DFT results

Crystal	Symmetry	Functional	Result
Ag2 Cl8 Na1 Th1	P2/m, monoclinic	r2SCAN+rVV10 shifted to the HSE06 gap	refractive index along the b axis at 589 nm 1.79; n (λ = 589 nm, E at 18° to a) 1.87; principal index of refraction at λ = 589 nm with vibration direction 13° from c 1.86
I4 In2 Li1 Na1	P2/m, monoclinic	r2SCAN+rVV10 shifted to the HSE06 gap	refractive index along the b axis at 589 nm 2.40; na(589 nm) 2.40; refractive index at 589 nm normal to the ab plane 2.55
Cr1 La1 O6 U1	P-31c, trigonal	r2SCAN+U shifted to the HSE06 gap	RI at 589 nm (polarization ⊥ c) 2.18; c-axis refractive index at 589 nm 2.04
Bi3 In1 S6	Cmc2₁, orthorhombic	r2SCAN shifted to the HSE06 gap + spin-orbit coupling	na(589 nm) 4.64; refractive index along the b axis at 589 nm 4.63; c-axis refractive index at 589 nm 4.50
Ba2 O3 Ru1	Immm, orthorhombic	r2SCAN shifted to the HSE06 gap	na(589 nm) 2.78; refractive index along the b axis at 589 nm 2.87; c-axis refractive index at 589 nm 2.46
Cu3RhO6	R3	r2SCAN shifted to the HSE06 gap	RI at 589 nm (polarization ⊥ c) 3.90; c-axis refractive index at 589 nm 3.13
C₁₃H₆CrO₅	P-1, triclinic	r2SCAN+rVV10 shifted to the HSE06 gap	n (λ = 589 nm, E at 31° to a) 2.00; principal index of refraction at λ = 589 nm with vibration direction 13° from c 2.28; RI at 589 nm (vibration direction 19° from b) 3.28
Ge1 K2 Se3	P-1, triclinic	r2SCAN+rVV10 shifted to the HSE06 gap	n (λ = 589 nm, E at 22° to a) 2.18; RI at 589 nm (vibration direction 37° from b) 2.29; principal index of refraction at λ = 589 nm with vibration direction 43° from c 2.30
F1 Nb1 O3 Rb2	I4mm, tetragonal	r2SCAN shifted to the HSE06 gap	RI at 589 nm (polarization ⊥ c) 1.96; c-axis refractive index at 589 nm 1.84
Po2 Ra1 Sr1	R-3m, rhombohedral	r2SCAN+rVV10 shifted to the HSE06 gap	RI at 589 nm (polarization ⊥ c) 2.85; c-axis refractive index at 589 nm 2.90
I6 K1 Pa1	C2/m, monoclinic	r2SCAN+rVV10 shifted to the HSE06 gap	principal index of refraction at λ = 589 nm with vibration direction 29° from c 2.19; n (λ = 589 nm, E at 13° to a) 2.22; refractive index along the b axis at 589 nm 2.24
As4 Cl3 Nd5 O12	P2/c, monoclinic	r2SCAN shifted to the HSE06 gap	refractive index at 589 nm nearly parallel to a* 1.99; refractive index along the b axis at 589 nm 2.03; principal index of refraction at λ = 589 nm with vibration direction 3° from c 2.04